DFT results

HSE06 hybrid DFT gives aluminum-site germanium (GeAl) (next to 10 Al and 3 Co) in intermetallic Co2Al5 [No. 194] (1 in 20) an electronic DOS in a window of about ±0.4 eV centered on the Fermi energy of 0.188 states/eV per atom.